Calculated properties

We ran r2SCAN on URh3B [Pm-3m] and found that its plasma frequency is 2.72 eV, its rms Fermi velocity is 2.34 ×10⁵ m/s, its resistivity times mean free path is 19.7 ×10⁻¹⁶ Ω m² and its spin polarisation of current is 10 %.
We ran r2SCAN on Co4GeN [#15] and found that its plasma frequency is 1.88 eV, its rms Fermi velocity is 1.78 ×10⁵ m/s, its resistivity times mean free path is 27.0 ×10⁻¹⁶ Ω m², its lowest plasma frequency is 1.59 eV, its highest plasma frequency is 2.18 eV and its resistivity times mean free path along best axis is 19.6 ×10⁻¹⁶ Ω m².
When LaAg4Au [#216] is calculated with r2SCAN, the plasma frequency is 2.90 eV, the rms Fermi velocity is 4.34 ×10⁵ m/s and the resistivity times mean free path is 29.1 ×10⁻¹⁶ Ω m².
We ran r2SCAN on BaMgAu2In [#119] and found that its plasma frequency is 4.77 eV, its rms Fermi velocity is 6.33 ×10⁵ m/s, its resistivity times mean free path is 15.1 ×10⁻¹⁶ Ω m², its lowest plasma frequency is 3.95 eV, its highest plasma frequency is 5.13 eV and its resistivity times mean free path along best axis is 13.1 ×10⁻¹⁶ Ω m².